Simulation summary

Formula; Space group; System; Method; Remark; Result
titanium dioxide; P4_2/mnm; rutile type, shear system (001)[010], other stress components held at zero; DFT-r2SCAN; past the first instability in r2SCAN; "ε_⊥ (normal to the slip plane) at shear strain γ = 24.5% -1.2 %; ε_⊥ (normal to the slip plane) at shear strain γ = 28% -1.9 %; ε_⊥ (normal to the slip plane) at shear strain γ = 31.5% -3.2 %; ε_⊥ (normal to the slip plane) at shear strain γ = 33.2% -4.1 %"
CoSn; P6/mmm; CoSn-type structure, in shear on (0001) along [-12-10], other stresses relaxed; DFT-r2SCAN; run without spin, though a magnetic state lies lower at the highest stress; "ε_⊥ (normal to the slip plane) at shear strain γ = 1.4% 0.0 %; ε_⊥ (normal to the slip plane) at shear strain γ = 3.5% 0.1 %; ε_⊥ (normal to the slip plane) at shear strain γ = 7% 0.4 %; ε_⊥ (normal to the slip plane) at shear strain γ = 10.5% 0.8 %; ε_⊥ (normal to the slip plane) at shear strain γ = 14% 1.5 %; ε_⊥ (normal to the slip plane) at shear strain γ = 17.5% 2.3 %"
germanium; Fd-3m; periodically ordered alloy containing 1 Al_Ge per 16 Ge lattice sites, electrically neutral F-43m cell of Ge15Al, shear loading along [11-2] on (111), fully relaxed apart from the imposed shear; DFT-r2SCAN; -; "ε_⊥ (normal to the slip plane) at shear strain γ = 21% 0.0 %; ε_⊥ (normal to the slip plane) at shear strain γ = 24.5% -0.1 %; ε_⊥ (normal to the slip plane) at shear strain γ = 28% -0.2 %; ε_⊥ (normal to the slip plane) at shear strain γ = 31.5% -0.3 %; ε_⊥ (normal to the slip plane) at shear strain γ = 35% -0.5 %"
disilicon dinitride oxide; Cmc2_1; Si2N2O-type (a > b > c), shear in the [110] direction on the (001) plane, remaining stresses relaxed to zero; DFT-r2SCAN; -; "ε_⊥ (normal to the slip plane) at shear strain γ = 1.4% 0.0 %; ε_⊥ (normal to the slip plane) at shear strain γ = 3.5% 0.0 %; ε_⊥ (normal to the slip plane) at shear strain γ = 7% -0.1 %; ε_⊥ (normal to the slip plane) at shear strain γ = 10.5% -0.2 %; ε_⊥ (normal to the slip plane) at shear strain γ = 14% -0.4 %; ε_⊥ (normal to the slip plane) at shear strain γ = 17.5% -0.6 %"